When wurtzite AlN in P6₃mc (strained +3.38% in shear between [112̄0] and [11̄00]) is calculated with GLLB-SC, the orientationally averaged effective hole mass (harmonic average) is 0.759 mₑ.
When Ba8Te3SeH8 in C2/m is calculated with N12 (remark: doubtful), the orientationally averaged effective hole mass (harmonic average) is 0.778 mₑ.
We ran HLE17 on SO2Cl2 in Fdd2 (at 2 GPa) (remark: doubtful) and found that its orientationally averaged effective hole mass (harmonic average) is 6.426 mₑ.
We ran r2SCAN+D3(BJ) on C₁₁H₁₅CuCl₂N₂O₂ in P1 (P = 1 GPa) and found that its orientationally averaged effective hole mass (harmonic average) is 3.343 mₑ.
We ran DFT (PBEsol) on Mg₂PbSe₂Te in Cmc2₁ (keeping the Mg₂CdSe₂Te lattice) and found that its orientationally averaged effective hole mass (harmonic average) is 0.771 mₑ.
When GeSeSnTe in P6₃mc is calculated with rev-vdW-DF2 (remark: doubtful: the gap is so narrow that the bands may be inverted), the orientationally averaged effective hole mass (harmonic average) is 0.412 mₑ.
When KGaTe₂ (potassium gallium telluride) in Cccm is calculated with HSE06 hybrid DFT (remark: doubtful), the orientationally averaged effective hole mass (harmonic average) is 0.866 mₑ.
We ran DFT (PBEsol) on Mg2CdZnTe4 in Cm (-1.5% uniaxial strain along [001]) and found that its orientationally averaged effective hole mass (harmonic average) is 0.363 mₑ.
When NiAs-type MgTe (under uniaxial strain of +0.5% in the [11̄00] direction) is calculated with HLE17, the orientationally averaged effective hole mass (harmonic average) is 0.389 mₑ.
When CaIn₂O₆Si in Cc is calculated with r2SCAN meta-GGA (remark: doubtful), the orientationally averaged effective hole mass (harmonic average) is 2.459 mₑ.
We ran DFT-LDA on C₁₆H₄F₆N₂S₂ in P1̄ (remark: doubtful) and found that its orientationally averaged effective hole mass (harmonic average) is 6.614 mₑ.
When C₁₈H₈N₄O₂ in C2/m (under uniaxial strain of +1% in the [100] direction) is calculated with r2SCAN+D3(BJ) (remark: doubtful), the orientationally averaged effective hole mass (harmonic average) is 1.927 mₑ.
We ran r2SCAN meta-GGA on SrCuSF in P4/nmm (-1.2% uniaxial strain along [001]) (remark: doubtful) and found that its orientationally averaged effective hole mass (harmonic average) is 1.033 mₑ.
When AlMg₂NaS₃Se in Cm (under biaxial strain of -2% in the (010) plane) is calculated with r2SCAN meta-GGA (remark: doubtful), the orientationally averaged effective hole mass (harmonic average) is 1.731 mₑ.
We ran DFT (PBEsol) on Ca3SO6 in R-3 (on the lattice of Ca3SeO6) and found that its orientationally averaged effective hole mass (harmonic average) is 2.477 mₑ, its isotropic shear modulus μ (Hill approximation) is 47.33 GPa, its Young's modulus (Voigt–Reuss–Hill average) is 119.7 GPa, its stiffness matrix element C11 is 158.5 GPa and its stiffness matrix element C12 is 44.34 GPa.
When Ga₂STe₂ in Imm2 (ε_biax = +1.5% in the (100) plane, all other strains zero) is calculated with optB88-vdW, the orientationally averaged effective hole mass (harmonic average) is 0.449 mₑ.
When orthorhombic AgCNS in Pnnm (+1% uniaxial strain along [001]) is calculated with DFT (PBEsol), the orientationally averaged effective hole mass (harmonic average) is 0.771 mₑ, the energy relative to the unstrained structure is 0.049 meV/atom and the axial stress under uniaxial loading (tensile positive) is 0.151 GPa.
We ran r2SCAN+D3(BJ) on InGa₂Al₃As₆ (indium gallium aluminum arsenide) in P3m1 (under uniaxial strain of -1.6% in the [112̄0] direction) and found that its orientationally averaged effective hole mass (harmonic average) is 0.271 mₑ.
When Nb₂MoO₈ (niobium molybdenum oxide) in Cmm2 (under biaxial strain of +3% in the (001) plane) is calculated with MGGAC, the orientationally averaged effective hole mass (harmonic average) is 2.485 mₑ.
When C₅Si₄Zr in P3m1 is calculated with DFT-LDA (remark: doubtful), the orientationally averaged effective hole mass (harmonic average) is 0.745 mₑ.
We ran r2SCAN meta-GGA on BaSrAl4Se4Te4 in C222 and found that its orientationally averaged effective hole mass (harmonic average) is 0.656 mₑ and its median optical excitation energy is 5.629 eV.
We ran HSE06 hybrid DFT on AgBC₄N₄ in P4̄3m (under uniaxial strain of +0.8% in the [001] direction) (remark: doubtful) and found that its orientationally averaged effective hole mass (harmonic average) is 4.962 mₑ.
We ran DFT-LDA on B₄CCl₆O in R3m (P = 0.5 GPa) (remark: doubtful) and found that its orientationally averaged effective hole mass (harmonic average) is 6.022 mₑ.
When Ac2CrAlO6 in P4/mmm is calculated with mTASK (remark: not the ground state), the orientationally averaged effective hole mass (harmonic average) is 1.605 mₑ and the maximum site-projected spin moment is 2.991 μB.
We ran DFT-LDA on C₅H₅NO₃S in P2₁/c (P = 2 GPa) (remark: doubtful) and found that its orientationally averaged effective hole mass (harmonic average) is 8.147 mₑ.
We ran rVV10 on C₆H₁₂N₂PdS₄ in P1̄ and found that its orientationally averaged effective hole mass (harmonic average) is 2.375 mₑ.
When LiNa₂S₄Sb in I4̄ is calculated with r2SCAN meta-GGA (remark: doubtful: it relaxed to a cell whose proportions differ from the given one's by over 8%), the orientationally averaged effective hole mass (harmonic average) is 5.795 mₑ.
When W₃CrO₁₂ (tungsten chromium oxide) in Cm (P = 15 GPa) is calculated with r2SCAN meta-GGA (remark: doubtful), the orientationally averaged effective hole mass (harmonic average) is 1.558 mₑ.
When monoclinic benzene (C₆H₆) in P2₁/c (P = 3 GPa) is calculated with rVV10 (remark: doubtful), the orientationally averaged effective hole mass (harmonic average) is 1.913 mₑ.
When SrSnTi₂O₆ (strontium tin titanium oxide) in R3 (keeping the SrSnHf₂O₆ lattice) is calculated with r2SCAN meta-GGA, the orientationally averaged effective hole mass (harmonic average) is 1.228 mₑ, the isotropic shear modulus μ (Hill approximation) is 21.19 GPa, the Young's modulus (Voigt–Reuss–Hill average) is 50.05 GPa, the stiffness matrix element C11 is 132.9 GPa and the stiffness matrix element C12 is 50.37 GPa.
When Al₆Si₅ (aluminum silicide) in R3̄c (P = 10 GPa) is calculated with DFT (PBEsol), the orientationally averaged effective hole mass (harmonic average) is 0.337 mₑ.
We ran r2SCAN+D4 on C₅H₈N₄O₄ in Cc (P = 2 GPa) and found that its orientationally averaged effective hole mass (harmonic average) is 2.885 mₑ.